Calculated properties

When the band of the Si-O stretch of OH bonded to Hf and Si (mixed with the torsion of OH bonded to Si; 2 modes per cell) at the reacting site before the step Hf-O-H* + SiCl4 → Hf-O-SiCl3* + HCl (earlier: HfCl4 binds at O-H and loses Cl as HCl, then H2O replaces the grafted group's Cl with OH, releasing HCl (three times)) on α-cristobalite SiO2(101) with 4.9 single silanols per nm² (1.6 nm² cell) is calculated with r²SCAN+rVV10 (remark: such values missed their lab check in r2SCAN+rVV10), the lowest harmonic frequency in the band is 839 cm^-1, the upper end of the band's harmonic frequency range is 857 cm^-1, the harmonic wavenumber ν̃ probed by a surface-normal electric field is 856 cm^-1 and the harmonic vibrational frequency (E ∥ surface) is 841 cm^-1.